Calculated properties

Task: estimate the evGW0@r2SCAN result for arsenopyrite-type RhP2 [P21/c].
Answer: median energy of the optical transitions 4.175 eV

Task: estimate the TASK result for cadmium(II) oxide [Pm-3n, no. 223].
Answer: median energy of the optical transitions 7.423 eV

Task: estimate the SCAN+rVV10 result for Ga3NP2 [I-4m2].
Answer: median energy of the optical transitions 5.149 eV

Q: What does SCAN give for stannite Cu$_2$GeHgS$_4$ [I-42m, no. 121]?
A: The median energy of the optical transitions is 3.619 eV.

Task: estimate the MN15-L result for BrCaClH$_4$O$_2$ [Cm, no. 8].
Answer: median energy of the optical transitions 9.981 eV

Task: estimate the GW (G₀W₀@HSE06) result for Al$_3$Ga$_2$InN$_6$ [P1, no. 1].
Answer: median energy of the optical transitions 9.691 eV

Task: estimate the N12 result for AgBr$_2$Cl$_2$Cs$_2$Li [Pmm2, no. 25].
Answer: median energy of the optical transitions 8.757 eV

Q: What does r2SCANh give for Al$_2$NbO$_8$Ta [P2, no. 3]?
A: The median energy of the optical transitions is 9.954 eV.

Q: What does WC give for Al$_6$AsP$_5$ [R3, no. 146]?
A: The median energy of the optical transitions is 4.573 eV.

Q: What does DFT (PBEsol) give for Se$_5$TeZn$_6$ [C2, no. 5]?
A: The median energy of the optical transitions is 4.067 eV and the energy of mixing from ZnTe and ZnSe in the P6422 structure is 12.20 meV/atom.

Q: What does rev-vdW-DF2 give for SiSbTe₃ [R3̄, no. 148]?
A: The median energy of the optical transitions is 2.226 eV and the hole mass (harmonic mean over directions) is 0.337 m_e.

Q: What does mBJ give for O$_3$Sn$_2$Zn [Pmn2$_1$, no. 31]?
A: The median energy of the optical transitions is 4.551 eV.